compound & system & theory & defect formation energy of the +1 charge state for E_F at the valence band edge [eV] & defect formation energy of the 0 charge state for E_F at the valence band edge [eV] \\
\hline
ZnO & interstitial lithium (Li_i), at the defect's most favorable μ limit & r²SCAN with HSE06 band edges & -1.52 & 0.98 \\